SCAN0 gives monoclinic Rb₄RhO₄ (#12) a computed VBM–CBM gap of 3.47 eV.
PBEsol+DMFT predicts that tetragonal La₂Co₂O₃S₂ (#139) (remark: not the ground state) has a computed VBM–CBM gap of 3.25 eV.
r²SCAN gives MgHgTe2 (P-4m2) a computed VBM–CBM gap of 0.99 eV.
Experimentally, unstrained NbN (δ, cubic, Fm-3m) has a band gap of 0 eV (a metal, no gap). HSE06 gives WC-type NbN (shear strain of +4.5% between the [112̄0] and [11̄00] directions) a computed VBM–CBM gap of 0.00 eV.
DD-PBE0 predicts that monoclinic GaSeCl (#11) has a computed VBM–CBM gap of 3.69 eV.
HSE06 gives KNbO3 (P4mm) (+2% uniaxial strain along [001], other dimensions held) a computed VBM–CBM gap of 2.96 eV.
OFR2 predicts that tetragonal TiRuIr₆ (#123) has a computed VBM–CBM gap of 0.00 eV.
As measured, SiO2 (P3121) has a band gap of 8.9 eV (α-quartz). r²SCAN gives α-quartz SiO₂ (#152) a computed VBM–CBM gap of 6.55 eV.